{"compound": "α-CaH2", "system": "Fe_Ca defect", "method": "HSE", "remark": "further charges may be stable", "(0/-) charge transition level above the VBM [eV]": 2.41, "(0/-) charge transition level below the CBM [eV]": 1.65}